Q: What does AM05 give for BiLa$_2$SbSc$_2$ (I4mm, No. 107)?
A: The lowest zone-centre optic mode frequency (negative when imaginary) is 65.30 1/cm.

Q: What does MACE-MPA-0 (machine-learned potential) give for Co4PtNi2 (R3m)?
A: The lowest zone-centre optic mode frequency (negative when imaginary) is 54.36 1/cm.

Task: estimate the PBEsol result for Ba2MgAl2As4 (C2/m).
Answer: lowest zone-centre optic mode frequency (negative when imaginary) 49.81 1/cm

Q: What does PET-OMat-S (machine-learned potential) give for AlZnZr$_2$ (I4/mmm, No. 139)?
A: The lowest zone-centre optic mode frequency (negative when imaginary) is 138.3 1/cm.

Q: What does PET-OMAD-S (machine-learned potential) give for CNbV$_2$ (Cmcm, No. 63)?
A: The lowest zone-centre optic mode frequency (negative when imaginary) is 168.8 1/cm.

Task: estimate the SevenNet-l3i5 (machine-learned potential) result for BeCdSe$_2$ (Pmc2$_1$, No. 26).
Answer: lowest zone-centre optic mode frequency (negative when imaginary) 39.79 1/cm

Q: What does PBEsol give for IrSeSn (P2$_1$/c, No. 14)?
A: The lowest zone-centre optic mode frequency (negative when imaginary) is 81.01 1/cm.

Q: What does SevenNet-0 (machine-learned potential) give for CrF$_6$MgRb (P312, No. 149)?
A: The lowest zone-centre optic mode frequency (negative when imaginary) is 69.07 1/cm.

Q: What does PBEsol give for V3Ru2Ga2 (R-3m)?
A: The lowest zone-centre optic mode frequency (negative when imaginary) is 145.8 1/cm.

Task: estimate the PBEsol result for GaPt$_2$Sc$_2$ (Immm, No. 71).
Answer: lowest zone-centre optic mode frequency (negative when imaginary) 55.77 1/cm

Task: estimate the PET-OMat-S+D3(BJ) (machine-learned potential) result for BiInS (C2/m, No. 12).
Answer: lowest zone-centre optic mode frequency (negative when imaginary) 36.50 1/cm

Task: estimate the PET-OMat-S (machine-learned potential) result for Sr2MgPt2Sn3 (Cm).
Answer: lowest zone-centre optic mode frequency (negative when imaginary) 64.41 1/cm